BaSr4Au2O8 (I4/mmm) by r2SCAN → formation energy per atom -2.23 eV per atom
VRuCoNi (Pmmm) by PBEsol → formation energy per atom -0.19 eV per atom